Calculated properties

According to r2SCAN+rVV10, aluminum oxyhydroxide (space group Cmc21, No. 36) has an average net Bader charge per Al atom of 2.59 e, an average net Bader charge per O atom of -1.62 e and an average net Bader charge per H atom of 0.64 e.

According to DFT (r2SCAN), Mn2GaGe (space group I4mm) has an average net Bader charge per Mn atom of 0.26 e, an average net Bader charge per Ga atom of -0.11 e and an average net Bader charge per Ge atom of -0.40 e.

At the DFT (r2SCAN) level, Mg2AgGe (space group P4/mmm, No. 123) shows an average net Bader charge per Mg atom of 1.57 e, an average net Bader charge per Ag atom of -1.54 e and an average net Bader charge per Ge atom of -1.61 e.

At the r2SCAN+rVV10 level, C6H8CdCl2N2 (space group P21/m) shows an average net Bader charge per N atom of -1.19 e, an average net Bader charge per H atom of 0.24 e, an average net Bader charge per Cd atom of 1.21 e, an average net Bader charge per C atom of 0.10 e and an average net Bader charge per Cl atom of -0.69 e.

At the DFT (r2SCAN) level, Pd14CuIn (space group Amm2, No. 38) shows an average net Bader charge per Pd atom of -0.08 e, an average net Bader charge per Cu atom of 0.23 e and an average net Bader charge per In atom of 0.85 e.

According to DFT (r2SCAN), Sr2RhPd3Ge4 (space group P-4m2, No. 115) has an average net Bader charge per Sr atom of 1.41 e, an average net Bader charge per Rh atom of -0.60 e, an average net Bader charge per Pd atom of -0.72 e and an average net Bader charge per Ge atom of -0.01 e.

At the r2SCAN+rVV10 level, ordered Sr0.5Ca0.5SnAs (space group P4mm, No. 99) shows an average net Bader charge per Sr atom of 1.41 e, an average net Bader charge per Ca atom of 1.46 e, an average net Bader charge per Sn atom of 0.04 e and an average net Bader charge per As atom of -1.47 e.

At the r2SCAN+rVV10 level, C12H18CdN10O10P2 (space group P-1, No. 2) shows an average net Bader charge per Cd atom of 1.41 e, an average net Bader charge per C atom of 0.35 e, an average net Bader charge per P atom of 3.87 e, an average net Bader charge per O atom of -1.46 e, an average net Bader charge per N atom of -0.62 e and an average net Bader charge per H atom of 0.42 e.

At the r2SCAN+U level, Li2CrP2O7 (space group P21, No. 4) shows an average net Bader charge per Li atom of 0.91 e, an average net Bader charge per Cr atom of 1.54 e, an average net Bader charge per P atom of 3.89 e and an average net Bader charge per O atom of -1.59 e.

According to DFT (r2SCAN), GdFeSi (space group P4/nmm) has an average net Bader charge per Gd atom of 1.21 e, an average net Bader charge per Fe atom of 0.02 e and an average net Bader charge per Si atom of -1.22 e.

According to DFT (r2SCAN), La7AsN5 (space group Cmcm, No. 63) has an average net Bader charge per La atom of 1.56 e, an average net Bader charge per As atom of -1.75 e and an average net Bader charge per N atom of -1.83 e.

According to r2SCAN+rVV10, C10H6O4 (space group Fdd2, No. 43) has an average net Bader charge per C atom of 0.38 e, an average net Bader charge per H atom of 0.14 e and an average net Bader charge per O atom of -1.16 e.

At the r2SCAN+U level, VO(SeO3) (space group P21/c) shows an average net Bader charge per V atom of 2.17 e, an average net Bader charge per Se atom of 2.15 e and an average net Bader charge per O atom of -1.08 e.

At the DFT (r2SCAN) level, Ti3NbB4 (space group Pm, No. 6) shows an average net Bader charge per Ti atom of 1.37 e, an average net Bader charge per Nb atom of 0.96 e and an average net Bader charge per B atom of -1.27 e.

According to DFT (r2SCAN), BaCo2Ga6Al3 (space group P6/mmm, No. 191) has an average net Bader charge per Ba atom of 1.23 e, an average net Bader charge per Co atom of -2.34 e, an average net Bader charge per Ga atom of -0.28 e and an average net Bader charge per Al atom of 1.70 e.

According to DFT (r2SCAN), Pd6Au5Al (space group Cmmm, No. 65) has an average net Bader charge per Pd atom of -0.18 e, an average net Bader charge per Au atom of -0.15 e and an average net Bader charge per Al atom of 1.83 e.

According to DFT (r2SCAN), ordered AgIn1.5Ga4.5 (space group Immm, No. 71) has an average net Bader charge per Ag atom of -0.30 e, an average net Bader charge per In atom of 0.33 e and an average net Bader charge per Ga atom of -0.04 e.

At the DFT (r2SCAN) level, Y3AgAl3Sn2 (space group P-62m) shows an average net Bader charge per Y atom of 1.56 e, an average net Bader charge per Ag atom of -1.82 e, an average net Bader charge per Al atom of 0.35 e and an average net Bader charge per Sn atom of -1.95 e.

At the DFT (r2SCAN) level, Ag5Al7 (space group Amm2, No. 38) shows an average net Bader charge per Ag atom of -0.83 e and an average net Bader charge per Al atom of 0.59 e.

According to DFT (r2SCAN), Sr5Ca (space group Amm2) has an average net Bader charge per Ca atom of -0.70 e.

At the r2SCAN+U level, NaCu4O(PO4)2Cl (space group P21/c, No. 14) shows an average net Bader charge per Na atom of 0.89 e, an average net Bader charge per Cu atom of 1.29 e, an average net Bader charge per P atom of 3.87 e, an average net Bader charge per O atom of -1.45 e and an average net Bader charge per Cl atom of -0.71 e.

According to r2SCAN+rVV10, FrYbCl3 (space group Pm-3m) has an average net Bader charge per Fr atom of 0.88 e, an average net Bader charge per Yb atom of 1.59 e and an average net Bader charge per Cl atom of -0.83 e.

According to DFT (r2SCAN), RaSr3Sn2 (space group Pmc21, No. 26) has an average net Bader charge per Ra atom of 1.13 e, an average net Bader charge per Sr atom of 1.28 e and an average net Bader charge per Sn atom of -2.49 e.

At the DFT (r2SCAN) level, Ba2Zn3In4Ga (space group P-4m2, No. 115) shows an average net Bader charge per Ba atom of 1.23 e, an average net Bader charge per Zn atom of -0.32 e, an average net Bader charge per In atom of -0.29 e and an average net Bader charge per Ga atom of -0.35 e.

According to r2SCAN+rVV10, C14H8S4 (space group Cc) has an average net Bader charge per C atom of -0.10 e, an average net Bader charge per H atom of 0.06 e and an average net Bader charge per S atom of 0.23 e.

According to DFT (r2SCAN), Bi2MgSnO6 (space group P21/c, No. 14) has an average net Bader charge per Bi atom of 1.93 e, an average net Bader charge per Mg atom of 1.77 e, an average net Bader charge per Sn atom of 2.53 e and an average net Bader charge per O atom of -1.36 e.

At the DFT (r2SCAN) level, ErCdGa (space group P-62m, No. 189) shows an average net Bader charge per Er atom of 1.49 e, an average net Bader charge per Cd atom of -0.39 e and an average net Bader charge per Ga atom of -1.10 e.

At the DFT (r2SCAN) level, UNiC2 (space group P4/nmm) shows an average net Bader charge per U atom of 1.86 e, an average net Bader charge per Ni atom of 0.26 e and an average net Bader charge per C atom of -1.06 e.

According to DFT (r2SCAN), BaSr2Ag2Sn2 (space group R-3m) has an average net Bader charge per Ba atom of 1.32 e, an average net Bader charge per Sr atom of 1.27 e, an average net Bader charge per Ag atom of -0.65 e and an average net Bader charge per Sn atom of -1.29 e.

According to DFT (r2SCAN), Y4CO2N (space group I4/mmm, No. 139) has an average net Bader charge per Y atom of 1.86 e, an average net Bader charge per C atom of -2.31 e, an average net Bader charge per O atom of -1.55 e and an average net Bader charge per N atom of -2.02 e.

At the DFT (r2SCAN) level, BaCu2Sn (space group P63/mmc, No. 194) shows an average net Bader charge per Ba atom of 1.21 e, an average net Bader charge per Cu atom of -0.35 e and an average net Bader charge per Sn atom of -0.52 e.

At the DFT (r2SCAN) level, Sr2Cu3AuAl4 (space group P-4m2, No. 115) shows an average net Bader charge per Sr atom of 1.36 e, an average net Bader charge per Cu atom of -1.49 e, an average net Bader charge per Au atom of -2.12 e and an average net Bader charge per Al atom of 0.97 e.